[r²SCAN+rVV10] Mn2GeTaSe6 [P21/m]: mass density = 6.38 g cm⁻³, E_hull (compound itself excluded from the hull) = 55 meV per atom, cohesion energy = 4.24 eV atom⁻¹, DOS at the Fermi level = 0.30 per eV per atom
[r2SCAN] Fe2NiPt [#123]: ΔHf = -0.19 eV atom⁻¹
[r²SCAN+rVV10] Bi3InSe6 [#156]: ΔHf = -0.48 eV atom⁻¹
[r2SCAN] SrSn2As2 [#166]: total magnetic moment per atom = 0.00 μB per atom